Computed values

W2MoTeS3Se2, two-dimensional crystal | WC (remark: doubtful: it includes the strain energy of another functional's geometry) | ΔE_mix vs. isostructural 2D W2MoS4Se2 and 2D W2MoTe4Se2 2.686 meV per atom